crystal & case & functional & remark & thermochemical onset at 0 K [eV] \\
\hline
gas-phase dissociative ionization e⁻ + GaMe3(PH3) → GaMe3⁺ + PH3 + 2 e⁻ & - & PBE0-D3(BJ)//ωB97X-D3(BJ) & not checked against measurements & 8.78 \\
gas-phase dissociative electron attachment e⁻ + Se(OMe) → Se + OCH3⁻ & - & CCSD(T)//ωB97X-D3(BJ) & not checked against measurements & 0.83 \\
the gas-phase dissociative ionization e⁻ + MoO2Cl(OH) → MoO2Cl + OH⁺ + 2 e⁻ & - & ωB97M-V//ωB97X-D3(BJ) & not checked against measurements & 17.47 \\
gas-phase dissociative electron attachment e⁻ + n-C6H14 → CH3CH2CH2CH2CH2 + CH3⁻ & parent molecule: hexane & CCSD(T)//ωB97X-D3(BJ) & not checked against measurements & 3.72 \\
gas-phase dissociative ionization e⁻ + NiCl2(OMe2) → NiCl(OMe2) + Cl⁺ + 2 e⁻ & - & ωB97M-V//ωB97X-D3(BJ) & not checked against measurements; the double hybrid and the other functionals disagree & 16.34 \\
H⁺ fragment ion production via e⁻ + TaH$_{5}$ → TaH$_{4}$ + H⁺ + 2e⁻ in the gas phase & - & r²SCAN-D4//ωB97X-D3(BJ) & not checked against measurements & 16.30 \\
gas-phase electron-impact dissociative ionization SiCl$_{2}$(OSiH$_{3}$) + e⁻ → SiH$_{3}$O⁺ (rearranged) + SiCl$_{2}$ + 2e⁻ & - & ωB97M-V//ωB97X-D3(BJ) & not checked against measurements & 9.74 \\
gas-phase dissociative ionization e⁻ + MnMe(CO)4 → MnMe(CO)3 + CO⁺ + 2 e⁻ & - & r²SCAN-D4//ωB97X-D3(BJ) & not checked against measurements; a ground state's spin is unsure & 15.42 \\